At the DFT (PBEsol) level, a neutral vacancy on the indium sublattice (V_In) (site 1 of 2) in CaIn2PbBr6 (space group R3) (30-site supercell, all Δμ = 0 relative to the elemental phases) shows a formation energy of 0.96 eV. At the HISS+SOC level, TaW3(010) surface (space group Immm) (t_film = 9.0 Å) shows a work function of 4.94 eV. According to DFT (LDA), a neutral native fluorine interstitial (F_i) in ordered Sr0.75Ca0.25F2 (space group I4/mmm) (48-site supercell, all Δμ = 0 relative to the elemental phases) (remark: doubtful: it includes the strain energy of another functional's geometry) has a formation energy of 0.29 eV. According to DFT (PBEsol), Li4BaSb2 (space group C2/m) has a lattice constant a of 8.190 Å, a lattice constant b of 4.730 Å, a density of 4.045 g/cm³, a mean distance to the nearest neighbour of 2.883 Å and a mean distance from Sb to its 7 nearest neighbours of 2.871 Å. At the DFT (r2SCAN) level, the (100) surface of Ti3PdAl2 (space group Cmmm) (7.6 Å film) shows a mean distance to the nearest neighbour of 2.668 Å, a distance between the film's outermost nuclei of 5.740 Å and a shortest distance between two atoms of 2.564 Å. According to DFT (PBEsol), Hf2ZrN (space group Pnna) has an elastic Debye temperature of 363.9 K. At the DFT (r2SCAN) level, a neutral vacancy on the aluminum sublattice (V_Al) in Ti2CuAl3 (space group P6_3/mmc) (36-site supercell, all Δμ = 0 relative to the elemental phases) shows a formation energy of 2.38 eV. At the PET-MAD-S 1.6 (machine-learned potential) level, Sr2BiI (space group R-3m) shows an elastic constant C44 of 14.95 GPa, a Poisson's ratio (Hill average) of 0.228, a longitudinal speed of sound in a polycrystal of 2.803 km/s, a transverse speed of sound in a polycrystal of 1.663 km/s and an elastic Debye temperature of 158.7 K.